Computed values

VCrB7C (space group Pm) by PBE → electronic DOS in a window of about ±0.2 eV centered on the Fermi energy 0.117 states/eV per atom
HfSiC₂ (space group P6₃mc, No. 186) by PET-MAD-S 1.6 (machine-learned potential) → mean atomic volume 13.1 Å3/atom